DFT results

| Formula | Case | Functional | Remark | Result |
|---|---|---|---|---|
| nitrogen at the coincidence-lattice interface of copper (111) with the titanium-terminated (111) face of TiN | one solute atom per 0.66 nm², matched at 4:3 surface cells, rotated by 30°, TiN strained by -2.4% and -2.4% | r2SCAN | not checked against measurements; an idealized interface, with no sites tried inside the TiN; the conductor would break within itself first | energy to move a solute from an interstitial site in bulk Cu to the Cu fracture surface (negative if bound) -0.67 eV |
| C at the Cu(111)/N-terminated wurtzite AlN(000-1) coincidence interface | one solute atom per 0.72 nm², matched at 13:9 surface cells, rotated by 13.9°, AlN strained by -2.2% and -2.2% | r2SCAN | not checked against measurements; an idealized interface, with no sites tried inside the AlN; may not be fully relaxed; the conductor would break within itself first; the fracture surfaces are metastable; includes a transfer of charge that parted faces wouldn't have | free-surface segregation energy (interstitial, bulk Cu reference, solute on the AlN fracture face, negative = binding) -3.86 eV |
| boron at the [1-10] tilt Σ11 (113) symmetric coincidence-site-lattice grain boundary in FCC Cu | one solute atom per 0.85 nm² | r2SCAN | not checked against measurements | energy to move an interstitial solute from bulk Cu to the free surface, solute as found on cleavage (negative if bound) -0.85 eV |
| interfacial O in the Cu(111)/N-TaN(0001) coincidence interface (N-terminated TaN, WC structure type) | one solute atom per 0.66 nm², matched at 4:3 surface cells, rotated by 30°, TaN strained by -0.6% and -0.6% | r2SCAN | not checked against measurements; an idealized interface, with no sites tried inside the TaN; the fracture surfaces are metastable; the host has moments that may be an artifact | free-surface segregation energy (interstitial, bulk Cu reference, solute on the TaN fracture face, negative = binding) -3.69 eV |
| oxygen at the coincidence-lattice interface of copper (111) with the aluminum-terminated (0001) face of α-phase Al2O3 | one solute atom per 0.72 nm², matched at 13:4 surface cells, rotated by 13.9°, Al2O3 strained by -4.2% and -4.2% | r2SCAN | not checked against measurements; an idealized interface, with no sites tried inside the Al2O3; the cell's two interfaces act on each other across the thin layer; the fracture surfaces are metastable | energy to move a solute from an interstitial site in bulk Cu to the Cu fracture surface (negative if bound) -2.54 eV |
| N at the Cu(111)/Ta2N(0001) coincidence interface (trigonal Ta2N, Ta-terminated) | one solute atom per 0.72 nm², matched at 13:9 surface cells, rotated by 13.9°, Ta2N strained by -1.2% and -1.2% | r2SCAN | not checked against measurements; an idealized interface, with no sites tried inside the Ta2N; the conductor would break within itself first | free-surface segregation energy (interstitial, bulk Cu reference, solute on the Ta2N fracture face, negative = binding) -4.45 eV |
| O at the coincidence-site interface formed by joining Cu(111) to Ru(0001) | one solute atom per 0.72 nm², matched at 13:12 surface cells, rotated by 16.1°, Ru strained by -2.7% and -2.7% | r2SCAN | not checked against measurements; an idealized interface, with no sites tried inside the Ru; the conductor would break within itself first | energy to move a solute from an interstitial site in bulk Cu to the Cu fracture surface (negative if bound) -1.88 eV |